First-principles data

With DFT (PBEsol), we obtain for a neutral Ga-on-In antisite defect (next to 1 As and 3 N) in GaInNAs in Cm (supercell of 32 atoms) a near-Fermi-level density of states (DOS, window half-width ≈ 0.4 eV) of 0.155 states/eV per atom. With DFT (PBEsol), we obtain for a neutral Sb-on-Pd antisite (site 2 of 5) in Sc3Pd12Sb in P4/mmm (32-atom cell, from the pure elements) a defect formation energy of 2.09 eV. Calculations on PdRuTi₄ (110) in P4/mmm (8.6 Å thick) with vdW-DF yield a vacuum work function of 3.73 eV. With DFT (r2SCAN), we obtain for ReRb₂I₆ in Fm-3m (remark: not the ground state) a V/N of 42.0 Å³ per atom. With EAM (force field), we obtain for Al₂Cu₃Co₂ (11-20) in R3m (3.9 Å thick) an E_surf of 1.71 J m-2. Calculations on Mn substituting for Ru (8-fold site) in Y3Ru3Zn8 in C2/m (1 in 6) with DFT (PBEsol) yield a substitution energy of 0.03 eV. With DD-PBE0, we obtain for neutral interstitial Cu in AlCrF₆ in R-3 (supercell of 32 atoms) a calculated maximum gap around the Fermi energy of 3.534 eV, a calculated energy of the lowest unoccupied state relative to the highest occupied state of 0.000 eV, a total magnetic moment per cell of 13 μ_B and a largest on-site spin moment of 3.176 μ_B. With PBEsol+DMFT, we obtain for O substituting for N (next to 4 V and 2 W) in V2W2CN3 in Fmm2 (1 in 9) a largest paramagnetic-state d-shell local moment at long times of 0.170 μ_B and a largest instantaneous d-shell moment m_inst of 1.704 μ_B. With DFT (PBEsol), we obtain for AgYMg₂ (110) in F-43m (7.4 Å thick) a vacuum work function of 3.62 eV. With DFT (PBEsol), we obtain for the (100) surface of Ru2NiCuAl4 in I4mm (6.0 Å film) a calculated energy gap of 0.00 eV. With HISS, we obtain for a substitutional F impurity at the N site in Nb₈N in P4₂/mnm (site fraction 1/4) a near-Fermi-level density of states (DOS, window half-width ≈ 0.4 eV) of 0.642 states/eV per atom. Calculations on a sheet of Nb2CSe2 in P-3m1 (2 layers) with DFT (r2SCAN) yield a near-Fermi-level density of states (DOS, window half-width ≈ 0.2 eV) of 0.190 states/eV per atom.